DFT results

Task: estimate the r²SCAN+rVV10 result for the band of the bend of OH bonded to Si (mixed with the Si-O stretch of OH bonded to Si; motion of the slab's own bonds; the lower in wavenumber of 2 such; one mode per cell) at the reacting site before the step O-H* + SiHCl3 → O-SiHCl2* + HCl on amorphous SiO2 with a surface OH density of 4.1 nm⁻² (1.5 nm² supercell) (remark: not checked against measurements; one small patch, and a learned potential made the glass; less sure, as it couples to atoms that were held).
Answer: absolute IR intensity A per cell (E-field perpendicular to the surface) 20 km/mol

Q: What does r²SCAN on r²SCAN+rVV10 geometries give for a substrate-free ZrO2 film 8 cation layers thick, cut parallel to the (112) plane of the tetragonal P42/nmc crystal (top and bottom surfaces each with 1 HCl added per 37 Å², Miller indices of the 3.6 × 3.6 × 5.2 Å cell) (remark: not checked against measurements)?
A: The energy of the parent bulk crystal relative to the bulk monoclinic (P21/c) phase is 79.8 meV per cation.

Q: What does r²SCAN+rVV10 on rev-vdW-DF2 geometries give for an ordered monolayer of the thiol C8H18S (R-SH → RS* + ½ H2, R = octyl) on bare Mo(110) surface (remark: not checked against measurements; a small difference, which magnifies errors)?
A: The differential reaction energy per molecule from 3.58 to 4.09 molecules/nm² (negative = favorable) is -3.1 eV and the differential reaction energy per molecule from 4.09 to 4.77 molecules/nm² (negative = favorable) is -3.1 eV.

Task: estimate the ωB97M-V/SMD//B3LYP-D4 result for aqueous-phase Si–Ge bond scission in the SiGe model cluster SiH2(GeH3)-GeH3 by H2O with the assistance of ethylenediamine (EDA) (3 added explicit waters, c(etchant) = 1 mol/L, along the associative path) (remark: this method missed its lab check; ωB97M-V's barriers for Ge and SiGe are far above those from measured etch rates).
Answer: Gibbs energy of activation at 25 °C taken as the largest increase from the reactants or any preceding minimum 69.5 kJ/mol, common logarithm of the transition-state theory (TST) rate per bond per second in 1 molar etchant at 25 °C 0.6 and log_10 of the second-order transition-state theory rate constant per bond in M⁻¹ s⁻¹ (25 °C, dilute limit) 0.6